Calculated properties

## TlGaP$_2$ (I$\bar{4}$2d)
hybrid DFT (HSE06) results
theoretical least direct gap: 0.98 eV
theoretical band gap with spin-orbit coupling: 0.95 eV
density: 5.94 g/cm³
energy above competing phases: 113 meV/atom